Calculated properties

r2SCAN meta-GGA predicts that the (10-10) surface of Cu2InGaO4 [P-3m1] has a surface energy of 0.68 J/m². r2SCAN meta-GGA predicts that the (110) surface of LiSiB6 [Imma] (remark: may be polar) has a surface energy of 2.26 J/m². r2SCAN meta-GGA gives the (101) surface of defect chalcopyrite ZnIn₂Te₄ a surface energy of 0.35 J/m². r2SCAN meta-GGA predicts that the (101̄1) surface of Pr₃Sm₂Ge₃ [P6₃/mcm, hexagonal] has a surface energy of 1.02 J/m².